We ran r2SCAN+rVV10 on polar orthorhombic ZrO2 (space group 29) with cation-site Gd at 6.25% and compensating O vacancies on 1.56% of the O sublattice (epitaxially strained to the (111) plane of the polar phase at 0% biaxial strain, in its own lowest-energy orientation, single Zr30Gd2O63 SQS) (remark: not checked against measurements) and found that its energy relative to the polar o-phase (Pca2_1) film is -0.3 meV per formula unit.
When polar orthorhombic (Pca21) HfO2 (clamped to the polar phase's (011) plane at 0% biaxial strain, in its own lowest orientation) is calculated with LDA (remark: not checked against measurements), the energy relative to the polar o-phase (Pca2_1) film is 0.0 meV per formula unit.
When polar orthorhombic ZrO2 (space group 29) with cation-site Ca at 3.12% and compensating O vacancies on 1.56% of the O sublattice (epitaxially strained to the (111) plane of the polar phase at +2% biaxial strain, in its own lowest-energy orientation, single Zr31CaO63 SQS) is calculated with PBEsol (remark: not checked against measurements), the energy relative to the polar o-phase (Pca2_1) film is 0.0 meV per formula unit.
When antipolar orthorhombic (Pbca) Hf0.5Zr0.5O2 with Sc on 6.25% of the cation sites and compensating vacancies on 1.56% of the O sites (clamped to the polar phase's (111) plane at -3% biaxial strain, in its own lowest orientation, one quasi-random Hf15Zr15Sc2O63 cell) is calculated with r2SCAN (remark: not checked against measurements), the energy relative to the polar o-phase (Pca2_1) film is -16.5 meV per formula unit.
When tetragonal P42/nmc Hf0.5Zr0.5O2 with Y substituting 6.25% of the cation sites and charge-compensating vacancies on 1.56% of the O sites (epitaxially strained to the (001) plane of the polar phase at 0% biaxial strain, in its own lowest-energy orientation, single Hf15Zr15Y2O63 SQS) is calculated with HSE06 on r2SCAN+rVV10 geometries (remark: the same calculation in r2SCAN+rVV10 missed its lab check; the tetragonal cell is distorted, and is tetragonal only on average), the energy relative to the polar o-phase (Pca2_1) film is 28.5 meV per formula unit.
We ran PBEsol on Ge-substituted Hf0.5Zr0.5O2 with the tetragonal P42/nmc structure and an Ge cation fraction of 6.25% (epitaxially strained to the (111) plane of the polar phase at 0% biaxial strain, in its own lowest-energy orientation, single Hf15Zr15Ge2O64 SQS) (remark: the same calculation in r2SCAN+rVV10 missed its lab check) and found that its energy relative to the polar o-phase (Pca2_1) film is 7.6 meV per formula unit.
We ran r2SCAN on Ge-substituted ZrO2 with the tetragonal P42/nmc structure and an Ge cation fraction of 6.25% (epitaxially strained to the (001) plane of the polar phase at -3% biaxial strain, in its own lowest-energy orientation, single Zr30Ge2O64 SQS) (remark: the same calculation in r2SCAN+rVV10 missed its lab check) and found that its energy relative to the polar o-phase (Pca2_1) film is -45.1 meV per formula unit.
We ran HSE06 on r2SCAN+rVV10 geometries on polar orthorhombic HfO2 (space group 29) with cation-site Mg at 3.12% and compensating O vacancies on 1.56% of the O sublattice (epitaxially strained to the (111) plane of the polar phase at +2% biaxial strain, in its own lowest-energy orientation, single Hf31MgO63 SQS) (remark: not checked against measurements) and found that its energy relative to the polar o-phase (Pca2_1) film is 0.0 meV per formula unit.
We ran r2SCAN on non-polar orthorhombic Hf0.5Zr0.5O2 (space group Pbcn) doped with 6.25 cat.% Ce (epitaxially strained to the (111) plane of the polar phase at +2% biaxial strain, in its own lowest-energy orientation, single Hf15Zr15Ce2O64 SQS) (remark: not checked against measurements) and found that its energy relative to the polar o-phase (Pca2_1) film is 33.4 meV per formula unit.
We ran r2SCAN+rVV10 on ZrO2 in the antipolar orthorhombic phase, space group Pbca (No. 61) (film constrained in plane to the (111) net of the polar phase, biaxially strained by +1%, in its own energetically favored orientation) (remark: not checked against measurements) and found that its energy relative to the polar o-phase (Pca2_1) film is -8.4 meV per formula unit.
When Hf0.5Zr0.5O2 (monoclinic, P21/c) (epitaxially strained to the (111) plane of the polar phase at +2% biaxial strain, in its own lowest-energy orientation, single Hf16Zr16O64 SQS) is calculated with r2SCAN+rVV10 (remark: not checked against measurements), the energy relative to the polar o-phase (Pca2_1) film is -14.7 meV per formula unit.
When Si-substituted ZrO2 with the tetragonal P42/nmc structure and an Si cation fraction of 6.25% (epitaxially strained to the (111) plane of the polar phase at +1% biaxial strain, in its own lowest-energy orientation, single Zr30Si2O64 SQS) is calculated with PBEsol (remark: the same calculation in r2SCAN+rVV10 missed its lab check; the polar phase is strongly distorted; the tetragonal cell is distorted, and is tetragonal only on average), the energy relative to the polar o-phase (Pca2_1) film is -28.7 meV per formula unit.